Computed values

PBEsol on r2SCAN+rVV10 geometries run on Mg_Ti–V_O defect dipole at a (100) 180° ferroelectric domain wall in tetragonal PbTiO3, a = a(SrTiO3), b = b(SrTiO3), q = 0, (0.5, 0.5, 0.5) + (0.5, 0.5, 0) in non-polar parent-cell units, 65 Å² of wall per defect (remark: not checked against measurements; the defect partly reverses its neighbours) finished: defect–wall interaction energy, with attraction counted as positive = 0.061 eV
HSE06 on r2SCAN+rVV10 geometries run on In substituting for Al at the 180° domain wall on (21-30) in wurtzite AlN, IDB* wall with one kink per 2.5 unit cells, moving by kink propagation, q = 0, wall area per defect 123 Å² (remark: not checked against measurements) finished: defect–wall interaction energy, with attraction counted as positive = 0.024 eV, magnitude of the defect energy difference between the two domains = 0.000 eV